Computed values

O dangling bond with one Si back-bond near the SiO$_{2}$/Si(001) interface (model 4), 7.4 Å deep in a-SiO$_{2}$, measured from interface 1 by HSE06 (remark: one site in one model; this method missed its lab check) -> thermodynamic transition level ε(0/-1) relative to the Si valence band maximum 0.01 eV, thermodynamic transition level (0/-1), energy below the conduction band minimum of Si 1.11 eV, (0/-1) charge transition level above the VBM of amorphous SiO$_{2}$ 3.59 eV, conduction band minimum of amorphous SiO$_{2}$ minus the (0/-1) charge transition level 3.88 eV